Mn4CuTe8 (F-43m)
functional: r²SCAN
elastic constant C44: 18.40 GPa
maximum site-projected spin moment: 3.891 μB
ν (Hill average): 0.308
aggregate compressional wave velocity V_P: 3.160 km s⁻¹
transverse wave speed c_T in a polycrystalline solid: 1.666 km s⁻¹
elastic Debye temperature θ_D: 185.4 K